Calculated properties

DD-RSH-CAM gives Ru on Cd's site in zinc-blende CdTe in F-43m a d$_{min}$(Ru–Te), q = -1 of 2.73 Å and a Ru dopant offset from the lattice site at q = -1 of 0.06 Å.